alpha-Al2O3 in R-3c, interstitial O, charge -1, spin 1/2, about C2 symmetry, nucleus: Al with 6 O at 1.82 to 2.02 Å, 3.95 Å from the atom with the most spin, mean of 2 alike by HSE06 hybrid DFT (remark: this charge is never the stable one; the isotropic part lacks core polarization) -> ²⁷Al principal hyperfine constant A_ii (smallest in magnitude) 7.53 MHz, aluminum-27 A-tensor principal value ranked second by magnitude 7.54 MHz, aluminum-27 A-tensor principal value with the largest magnitude 10.6 MHz